Benchmark for CePd2Ga (Pnma)

### Band gap
| source | value | notes |
|---|---|---|
| r2SCAN | 0.00 eV | calculated |
| experiment | 0 eV | YPd2Si type, a metal, no gap |